Computed values

Calculations on InMnGaCl₆ in No. 149 (FM state) with vdW-DF-C09 yield a net spin moment of 0.56 μ_B/atom.

Calculations on alpha-O in No. 12 (initial structure: C2/m) with PBEsol+SOC yield a net spin moment of 1.00 μ_B/atom.